DFT results

crystal; symmetry; case; theory; remark; result
wurtzite AlN; P6₃mc; C interstitial, charge 0, spin 1, about Cs symmetry, nucleus: Al with 4 N at 1.87 to 1.90 Å, 4.59 Å from the atom with the most spin, mean of 2 alike; HSE06; the ground state is unsure; "quadrupole coupling eQVzz/h of ²⁷Al 2.42 MHz; field-gradient asymmetry η 0.68; net spin on the atom (in its Voronoi cell) 0.004 electrons; net s spin on the atom (in its PAW sphere) 0.001 electrons; net p spin on the atom (in its PAW sphere) 0.002 electrons"
sapphire (Al₂O₃); -; As at the Al position, charge +1, spin 1/2, about C3 symmetry, nucleus: Al with 6 O at 1.83 to 2.02 Å, 2.73 Å from the atom with the most spin; DD-PBE0 on HSE06 geometries; this charge is never the stable one; "quadrupole coupling eQVzz/h of ²⁷Al 4.77 MHz; net spin on the atom (in its Voronoi cell) -0.001 electrons"